Calculated properties

We ran GFN1-xTB (tight binding) on 2H-SiC (P63mc, No. 186) (+1% [0001] uniaxial strain, lateral dimensions fixed) and found that its E_strain is 1.604 meV per atom and its uniaxial normal stress (compression negative) is 4.560 GPa. We ran DFT (r2SCAN) on MnAuSb (P4/nmm) and found that its net magnetic moment μ is 0.00 μ_B/atom. When ordered Ca2Sb0.5As0.5 (I4mm, No. 107) is calculated with MACE-MPA-0 (machine-learned potential), the volume is 29.9 Å³ per atom. When OsBe2 (P63/mmc, No. 194) (constrained to the Be2Fe lattice) is calculated with DFT-PBEsol, the electronic DOS in a window of about ±0.4 eV centered on the Fermi energy is 0.421 states/eV per atom.